Zn2Ru4HfGe (space group P4/mmm) | r²SCAN | electrons per atom (filled shells, Ge 4s) 1.3 | band centre from the Fermi level (filled shells, Ge 4s) -9.57 eV | electrons per atom (filled shells, Ge 4p) 2.9 | band centre from the Fermi level (filled shells, Ge 4p) -4.09 eV
SnNi12Hf3 (space group P4/mmm) | r²SCAN | mean Bader basin volume (Hf) 11.9 Å³ | mean Bader basin volume (Ni) 12.5 Å³ | mean Bader basin volume (Sn) 14.9 Å³
Mn3CdBr8 (space group R-3m) | r2SCAN+U+rVV10 shifted to the HSE06 gap | refractive index at long wavelengths 1.96 | electronic permittivity 3.82 | refractive index at 589 nm 2.00 | birefringence at long wavelengths 0.044 | birefringence at 589 nm 0.049 | Abbe number 29
NbTiYO6 (space group P-31c) | r²SCAN | electron density of states mass 11 m_e | effective density of conduction states at 300 K 8.8e+20 per cm³ | distance to the next conduction band 0.00 eV | hole mass 2.8 m_e | hole density of states mass 8.4 m_e | effective density of valence states at 300 K 6.1e+20 per cm³
Sn3CuNi12 (space group P4/mmm) | r²SCAN | net spin moment (with spin-orbit coupling) 2.87 μB per formula unit
Rh4Sr2Sb3 (space group Cmce) | r²SCAN | interband ε2 (3 eV) 8.5 | interband ε2 (5 eV) 7.6
Pt2Rh2Re (space group I4/mmm) | r²SCAN | mean Bader charge (Re) 0.48 e | mean Bader charge (Rh) -0.09 e | mean Bader charge (Pt) -0.15 e
WCrO3 (space group P21/c) | r2SCAN+U | electron effective mass 3.50 electron masses
C15H24CrN3 (space group R3) | r2SCAN+rVV10 shifted to the HSE06 gap | refractive index at long wavelengths 1.70 | electronic permittivity 2.88 | refractive index at 589 nm 1.73 | birefringence at long wavelengths 0.035 | birefringence at 589 nm 0.039 | Abbe number 35
TlAcI (space group R-3m) | r2SCAN+rVV10 | mean Bader basin volume (Tl) 34.7 Å³ | mean Bader basin volume (Ac) 28.9 Å³ | mean Bader basin volume (I) 53.8 Å³
Sn3SbAs4 (space group Cmmm) | r²SCAN | shear modulus 39.4 GPa | Young's modulus 99.9 GPa | Poisson ratio 0.27 | density 6.73 g/cm³ | hydrostatic bulk modulus 71.5 GPa | universal anisotropy index 0.89
FeAl2 (space group Cmcm) | r²SCAN | magnetisation 0.48 T | spin polarisation at Fermi level -15 %
C13H9F4I2NOS (space group P21) | r2SCAN+rVV10 | mean Bader charge (C) 0.14 e | mean Bader charge (H) 0.14 e | mean Bader charge (O) -1.35 e | mean Bader charge (N) -1.38 e | mean Bader charge (S) 1.81 e | mean Bader charge (I) 0.29 e
Zr7Sc (space group Immm) | r²SCAN (remark: metallic, and in good metals electrons carry most of the heat) | bulk over shear modulus 1.79 | longitudinal sound speed 4.95 km/s | transverse sound speed 2.80 km/s | mean sound speed 3.11 km/s | Debye temperature 324 K | minimum lattice thermal conductivity 0.72 W/(m K)
Ba2NF (space group I41/amd) | r²SCAN | mean Bader charge (Ba) 1.38 e | mean Bader charge (N) -1.87 e | mean Bader charge (F) -0.89 e
Ag3(AsF6)F2 (space group C222) | r2SCAN+rVV10 shifted to the HSE06 gap | refractive index at long wavelengths 1.59 | electronic permittivity 2.54 | refractive index at 589 nm 1.62 | birefringence at long wavelengths 0.028 | birefringence at 589 nm 0.023 | Abbe number 28